Calculated properties

Au3SnSb2 (space group I4/mmm, no. 139) by PET-OMat-S (machine-learned potential) => c11 86.83 GPa, c12 88.67 GPa, c13 37.29 GPa, c33 121.3 GPa, c44 0.16 GPa
SrPd4O8 (space group R-3m, no. 166) by MACE-MPA-0 (machine-learned potential) => c11 118.3 GPa, c12 157.2 GPa, c13 59.17 GPa, c33 86.47 GPa, c44 5.76 GPa
TiTaSi (space group P4/nmm, no. 129) by GGA-PBEsol (remark: doubtful: the cell is unstable against strain in DFT) => c11 182.8 GPa, c12 222.0 GPa, c13 84.01 GPa, c33 360.5 GPa, c44 68.97 GPa
LiAgSe (space group P63/mmc, no. 194) by PET-MAD-S 1.6 (machine-learned potential) (remark: doubtful: the cell is unstable against strain in DFT) => c11 57.64 GPa, c12 100.7 GPa, c13 28.02 GPa, c33 35.99 GPa, c44 5.37 GPa
MgSn2WO6 (space group R3) by r²SCAN (remark: doubtful) => c11 152.7 GPa, c12 94.88 GPa, c13 33.35 GPa, c33 142.0 GPa, c44 16.80 GPa
Pd3CuZn2 (space group P4/mmm) by GGA-PBEsol (remark: doubtful: the cell is unstable against strain in DFT) => c11 164.2 GPa, c12 198.8 GPa, c13 154.0 GPa, c33 222.9 GPa, c44 92.84 GPa
RhPt2Sn2 (space group P-3m1, no. 164) by SevenNet-l3i5 (machine-learned potential) (remark: doubtful: the cell is unstable against strain in DFT) => c11 142.4 GPa, c12 150.9 GPa, c13 100.3 GPa, c33 224.8 GPa, c44 20.13 GPa
Re3Sn (space group Pm-3n) by HSE06 (remark: doubtful: the cell is unstable against strain in DFT) => c11 481.6 GPa, c12 206.0 GPa, c44 -51.79 GPa